crystal, symmetry, system, method, result
Hf3Si, -, "thin film exposing the (100) face, roughly 11 Å in thickness, outermost Hf sites occupied by Zr", HSE06, density of states within about 0.2 eV of the Fermi energy 0.565 states/eV per atom
Ni2CoRu3, Cm, "(010)-oriented surface, 7.8 Å thick film", PBEsol, density of states within about 0.2 eV of the Fermi energy 1.387 states/eV per atom; spin polarisation in the vicinity of the Fermi level 1.26 %; largest atomic spin magnetic moment 1.590 μB
UBN, Cmcm, "(100)-oriented surface, 3.5 Å thick film", r2SCAN, density of states within about 0.2 eV of the Fermi energy 1.773 states/eV per atom
Al4Ni2NbTa, Cm, "(010)-oriented surface, 3.8 Å thick film", HSE06, density of states within about 0.2 eV of the Fermi energy 0.458 states/eV per atom